Simulation summary

r²SCAN on r²SCAN+rVV10 geometries gives an O atom (in C2HF3O2; bonded to H and C; accepting an H bond from O) of reacted CF3COOH (inserted into a surface Si-N bond) on a-Si2N2O with 1.7 NH2/nm², 3.4 OH/nm² and 3.4 NH/nm² (coverage 0.85 per nm²) (remark: one small patch, and a learned potential made the glass; the surface is metastable, as it has a lower form; other products may be lower) a ground-state Bader charge of O of -1.17 e, a q_Bader(O) with the core hole (hole charge included) of -0.74 e and an adsorbate Bader electron gain in the core-hole state (overstates charge transfer) of 0.27.
r²SCAN on HSE06 geometries predicts that the aluminum–titanium complex (Al_Zr–Ti_Hf) in ordered Hf0.5Zr0.5O2 (Pc) (polar orthorhombic phase, Hf and Zr in alternate (001) planes, charge 0, spin 1/2, about C1 symmetry, nucleus: O with 1 Ti at 1.96 Å and 2 Zr at 2.03 to 2.28 Å, 2.7 Å from the atom with the most spin) (remark: a lower, rearranged state exists; in a test radical the isotropic part was over 25% off the all-electron value) has an isotropic hyperfine parameter a for ¹⁷O of -10.1 MHz and an axial component of the ¹⁷O hyperfine tensor, (A∥ − A_iso)/2 of -9.41 MHz.
r²SCAN gives NbSi2 (P6222) (C40 structure, in tension along [10-10], other stresses relaxed) a lowest phonon frequency at 15% tensile strain (small-supercell wavevectors, translational modes excluded, negative if imaginary) of 2.71 THz.
DD-r²SCAN gives Al on Si's site next to Zr on Si's site in alpha-quartz SiO2 (P3221) (net spin 2 μB at charge +1 and 1 μB at charge 0, in a metastable form at charge +1) (remark: the same atoms are lower as another defect; such values missed their lab check) an emission bandwidth at 0 K for electron capture by a center of charge +1 of 0.61 eV.